Computed values

AgSe (F-43m)
functional: DFT (PBE)
density of electronic states g(E) within roughly 0.2 eV on either side of the Fermi level: 0.860 states/eV per atom
mean Fermi speed: 5.198 10⁵ m/s

Mg3Ru2 (P4132), (001) surface, 7.0 Å film
functional: DFT (PBE)
density of electronic states g(E) within roughly 0.2 eV on either side of the Fermi level: 0.534 states/eV per atom

VTa₂C₃ (100) (Immm), 9.2 Å film
functional: DFT (PBEsol)
density of electronic states g(E) within roughly 0.2 eV on either side of the Fermi level: 0.489 states/eV per atom

L12 Pd₃La (111) (Pm-3m), 7.2 Å film
functional: DFT (PBE)
density of electronic states g(E) within roughly 0.2 eV on either side of the Fermi level: 0.466 states/eV per atom